First-principles data

LaIrPtAl₂ (space group P4/nmm, #129) by r2SCAN -> bandwidth of hyperbolic dispersion 0.00 eV, mean interband ε″ (800–2500 nm) 33
Ta₂NiZn₃ (space group P6₃/mmc, #194) by r2SCAN -> bandwidth of hyperbolic dispersion 0.00 eV, mean interband ε″ (800–2500 nm) 49
Ca₂Ag₅Zn₅ (space group Pmmm, #47) by r2SCAN -> bandwidth of hyperbolic dispersion 0.00 eV, mean interband ε″ (800–2500 nm) 29
YZr₂In (space group Cmcm, #63) by r2SCAN -> bandwidth of hyperbolic dispersion 0.00 eV, mean interband ε″ (800–2500 nm) 40
Sc₂PtCu₂ (space group Immm, #71) by r2SCAN -> bandwidth of hyperbolic dispersion 0.00 eV, mean interband ε″ (800–2500 nm) 31
TaMo₁₀ (space group C2/m, #12) by r2SCAN -> bandwidth of hyperbolic dispersion 0.00 eV, mean interband ε″ (800–2500 nm) 28
YMgCu₂ (space group Amm2, #38) by r2SCAN -> bandwidth of hyperbolic dispersion 0.00 eV, mean interband ε″ (800–2500 nm) 37
TaNb₆Ir (space group Cmmm, #65) by r2SCAN -> bandwidth of hyperbolic dispersion 0.00 eV, mean interband ε″ (800–2500 nm) 59
CoNiCu (space group P3m1, #156) by r2SCAN -> bandwidth of hyperbolic dispersion 0.00 eV, mean interband ε″ (800–2500 nm) 61
LaPtSi (space group P6̄m2, #187) by r2SCAN -> bandwidth of hyperbolic dispersion 0.12 eV, mean interband ε″ (800–2500 nm) 32
PtCuAl (space group C2/m, #12) by r2SCAN -> bandwidth of hyperbolic dispersion 0.00 eV, mean interband ε″ (800–2500 nm) 29
BaPd₆Ga₄ (space group P6̄m2, #187) by r2SCAN -> bandwidth of hyperbolic dispersion 0.00 eV, mean interband ε″ (800–2500 nm) 41
Y5CoAg2 (space group Pbam) by r2SCAN -> bandwidth of hyperbolic dispersion 0.00 eV, mean interband ε″ (800–2500 nm) 39
Mg8Pd2Bi (space group C2/m) by r2SCAN -> bandwidth of hyperbolic dispersion 0.00 eV, mean interband ε″ (800–2500 nm) 45
La₃PSe₂ (space group Immm, #71) by r²SCAN+rVV10 -> bandwidth of hyperbolic dispersion 0.00 eV, mean interband ε″ (800–2500 nm) 4.1
LaGeF (space group Cmcm, #63) by r2SCAN -> bandwidth of hyperbolic dispersion 0.23 eV, mean interband ε″ (800–2500 nm) 6.1
Nb₂FePt (space group P4/mmm, #123) by r2SCAN -> bandwidth of hyperbolic dispersion 0.00 eV, mean interband ε″ (800–2500 nm) 54
VCoNiPt (space group Pmmm) by r2SCAN -> bandwidth of hyperbolic dispersion 0.00 eV, mean interband ε″ (800–2500 nm) 40
ScNi₃Ge₂ (space group P6₃/mmc, #194) by r2SCAN -> bandwidth of hyperbolic dispersion 0.00 eV, mean interband ε″ (800–2500 nm) 35
Y2Cu12Al5 (space group R-3m) by r2SCAN -> bandwidth of hyperbolic dispersion 0.00 eV, mean interband ε″ (800–2500 nm) 57
La₈SbAs₃Te₄ (space group R3̄m, #166) by r²SCAN+rVV10 -> bandwidth of hyperbolic dispersion 0.00 eV, mean interband ε″ (800–2500 nm) 4.1
Hf₄C₂TeS (space group P6̄m2, #187) by r2SCAN -> bandwidth of hyperbolic dispersion 0.00 eV, mean interband ε″ (800–2500 nm) 32
alpha-ThSi2-type CaSi₂ by r2SCAN -> bandwidth of hyperbolic dispersion 0.00 eV, mean interband ε″ (800–2500 nm) 35
BaMgAu₂Ga (space group I4̄m2, #119) by r2SCAN -> bandwidth of hyperbolic dispersion 0.00 eV, mean interband ε″ (800–2500 nm) 38